Calculations on As on Ga's site in zinc-blende GaAs [F-43m] (charge +1, spin 1/2, about Td symmetry, nucleus: As with 4 As at 2.53 to 2.54 Å, part of the defect, 2.53 Å from the atom with the most spin) with HSE06 yield an eQV_zz/h at the ⁷⁵As nucleus of 0.00 MHz, an integrated spin magnetization in the atom's Voronoi volume of 0.041 electrons, a s-projected spin magnetization within the atom's PAW sphere of 0.116 electrons, a p-orbital spin population in the atom's PAW sphere of -0.044 electrons and a N_d↑ − N_d↓ in the atom's PAW sphere of 0.001 electrons. With r2SCAN on HSE06 geometries, we obtain for the As_Si-Va_Si associate in α-quartz SiO₂ (charge 0, spin 1/2, about C1 symmetry, nucleus: As with 4 O at 1.60 to 1.73 Å, part of the defect, 3.85 Å from the atom with the most spin) an eQV_zz/h at the ⁷⁵As nucleus of -117 MHz and an integrated spin magnetization in the atom's Voronoi volume of 0.000 electrons.